Task: estimate the rev-vdW-DF2 result for Zr(CH3CH(CH2)CH3)Cl3 adsorbed on Al-terminated D023-ZrAl3(110).
Answer: shortest bond from adsorbate Zr to surface Al 2.92 Å, shortest bond from adsorbate Zr to surface Zr 2.99 Å, shortest bond from adsorbate C to surface Al 2.21 Å, shortest bond from adsorbate Cl to surface Al 2.38 Å, Zr-C bond length within the adsorbate 2.47 Å and Zr-H bond length within the adsorbate 2.20 Å